Calculated properties

| Formula | Symmetry | Case | Theory | Result |
|---|---|---|---|---|
| Sb2Se2SnTe2 | - | ultrathin sheet, double layer, interlayer rotation 180°, Te at the Sn top site | PBE+D3(BJ) | bilayer binding energy 0.427 J m-2 |
| Al2As6GaIn3 | No. 115 | - | DFT (PBEsol) | average electron effective mass 0.03 mₑ |
| CoFeNiPd | No. 47 | - | DFT (PBEsol) | density of electronic states g(E) within roughly 0.4 eV on either side of the Fermi level 0.819 states/eV per atom; near-EF spin polarization -62.75 %; largest local magnetic moment (spin contribution) 2.942 μB |
| FLi2 | No. 164 | - | DFT (PBEsol) | average volume per atom 12 A^3/atom |
| CsLuSSe | No. 11 | superlattice, 2/2 stacking | SevenNet-l3i5 (machine-learned potential) | E_f -1.8 eV per atom |
| indium monoselenide | - | ultrathin sheet, double layer, 180° relative rotation, Se facing a hollow of the other layer | PBE+D3(BJ) | lattice parameter a 4.028 Å; nearest-neighbor distance averaged over all atoms 2.660 Å; z_max − z_min of the atomic positions 13.63 Å; center-to-center interlayer distance 8.255 Å |
| ordered Hf0.5Zr0.5SnO4 | No. 2 | superlattice, 1/1 stacking | DFT (PBEsol) | average volume per atom 12 A^3/atom |
| As2Nb2P2TaV | No. 31 | superlattice, 2/2 stacking | DFT (PBE) | E_f -0.7 eV per atom |